cubic Pd3Sn(100)/tetragonal MgF2(100) | r2SCAN+rVV10 with HSE06 band edges (remark: this method failed a lab check: a barrier's change between two metals on one substrate) | electron barrier 3.13 eV | hole barrier 6.51 eV
tetragonal WSi2(110)/cubic Rb2PtCl6(111) | r2SCAN+rVV10 with HSE06 band edges (remark: this method failed a lab check: a barrier's change between two metals on one substrate) | electron barrier 1.42 eV | hole barrier 1.59 eV
interface between Al and InAs(110) | r2SCAN with HSE06 band edges (remark: this method failed a lab check: a barrier's change between two contacts on one III–V crystal; this method failed a lab check: a barrier's change between two nitrides or other such compounds on Si or Ge) | electron barrier -0.49 eV | hole barrier 0.74 eV [experimental value: Al on InAs: Schottky barrier for holes 0.38 eV ((110) face, 80 K, p-type, atomically clean or etched surface)]
orthorhombic HfSi(001)/hexagonal CdSe(11-20) | r2SCAN+rVV10 with HSE06 band edges (remark: this method failed a lab check: a barrier's change between two metals on one substrate) | electron barrier -0.19 eV | hole barrier 1.65 eV
cubic YIr2(100)/orthorhombic Y3TaO7(010) | r2SCAN+rVV10 with HSE06 band edges (remark: this method failed a lab check: a barrier's change between two metals on one substrate) | electron barrier 0.65 eV | hole barrier 4.42 eV
monolayer PtSe2 on TiN(110) | r2SCAN+rVV10 with HSE06 band edges (remark: the sheet didn't stay whole; this method failed a lab check: a barrier's change between two contacts, against spectra) | electron barrier 0.801 eV | hole barrier 0.94 eV
In(101) on YOF(0001) (rhombohedral oxyfluoride structure) | r2SCAN+rVV10 with HSE06 band edges | electron barrier 2.77 eV
1L-WSi2N4 in contact with WSi2(110) | r2SCAN+rVV10 with HSE06 band edges (remark: this method failed a lab check: a barrier's change between two contacts, against spectra) | electron barrier 1.018 eV | hole barrier 1.676 eV
interface between RhPb2 and Si(110) | r2SCAN with HSE06 band edges (remark: this method failed its lab check) | electron barrier 0.64 eV | hole barrier 0.48 eV
interface between ScPd and ZnO(10-10) | r2SCAN with HSE06 band edges (remark: this method failed its lab check) | electron barrier -0.23 eV | hole barrier 2.73 eV
tetragonal TiSb2(112)/orthorhombic GeSe(100) | r2SCAN+rVV10 with HSE06 band edges (remark: this method failed a lab check: a barrier's change between two metals on one substrate) | electron barrier 0.45 eV | hole barrier 0.88 eV
interface between Nb3Au2 and CdZnTe2(110) | r2SCAN with HSE06 band edges (remark: this method failed its lab check) | electron barrier 0.84 eV | hole barrier 0.64 eV